{"formula": "Ru(0001) with a terrace Cl density of 4.0 per nm²", "case": "etch step *RuO2 + *Cl → RuO2Cl(g) (the Ru is an adatom, and takes Cl from the terrace), 1.01 nm² supercell", "xc": "r2SCAN+rVV10", "Ru-Cl distance at the transition state (a bond that the reaction forms) [Å]": 2.33, "Ru-Cl distance at the transition state (a bond that the reaction breaks, shorter of two) [Å]": 3.29, "Ru-Cl distance at the transition state (a bond that the reaction breaks, longer of two) [Å]": 3.79, "lower bound on the transition state's imaginary frequency [cm-1]": 65}